compound	symmetry	case	method	remark	result
4H-carborundum	P6₃mc, hexagonal	substitutional B impurity at the Si site paired with an interstitial O atom, 4H polytype, charge 0, spin 1/2, on the hexagonal site of Si, about C1 symmetry, nucleus: C with 1 O at 1.44 Å and 3 Si at 1.86 to 1.88 Å, 3.62 Å from the atom with the most spin	PBEsol on HSE06 geometries	-	isotropic HFCC for ¹³C 13.8 MHz; anisotropic ¹³C HFC A_aniso (A∥ = A_iso + 2A_aniso) 3.59 MHz; Voronoi spin population of the atom 0.026 electrons
cubic carbon	Fd-3m, cubic	single vacancy, charge -1, spin 3/2, about Td symmetry, nucleus: C with 3 C at 1.50 Å, with the most spin, mean of 4 alike	r²SCAN on HSE06 geometries	in a test radical the isotropic part was over 25% off the all-electron value	isotropic HFCC for ¹³C 106 MHz; anisotropic ¹³C HFC A_aniso (A∥ = A_iso + 2A_aniso) 21.7 MHz